Within DFT (r2SCAN), the (10-1) surface of Na3GaF6 [P21/c] (ending in F over F, from the bulk band edges) is found to have an electron affinity of 1.72 eV.

the C20H26CoF8N4O10(001) surface [P-1] (top layer a half layer of H, then 2 H (out of FH2), CH (out of CFH) and H, from the bulk band edges) was studied in r2SCAN+rVV10, where its electron affinity equals 2.64 eV.

the O8P2SrTi(101) surface [C2/m] (top layer 2 O, then 2 O and P, from the bulk band edges) was studied in DFT (r2SCAN), where its electron affinity equals 4.87 eV.

Within r2SCAN+rVV10, the (001) surface plane of tellurite (tellurium(IV) oxide) (top layer a half layer of Te, then a half layer of O, a half layer of O, a half layer of Te and Te, from the bulk band edges) is found to have an electron affinity of 2.31 eV.